Zr3TiP2Se4 in Pm by r2SCAN+D3(BJ) => atomic volume 21.5 Å³/atom